DFT results

Crystal	Space group	System	Method	Remark	Solution energy E_sol excluding zero-point energy [eV]	Energy of solution corrected for zero-point vibrations using r2SCAN frequencies [eV]
Al3 Sc1	#221	carbon trapped by the scandium vacancy, C next to 4 Al and 1 Sc, including the vacancy's formation, C taken from CH4 with release of H2, removed Sc referred to the pure element	PBEsol on rescaled r2SCAN geometries	not checked against measurements; a site further from the vacancy may bind it more	5.04	4.49